First-principles data

* TiCl₄ adsorbed on the bare (10-10) facet of Ru, molecular adsorbate, areal density 1.09 nm⁻²: vdW-DF2 shortest adsorbate–surface Ti–Ru distance 2.51 Å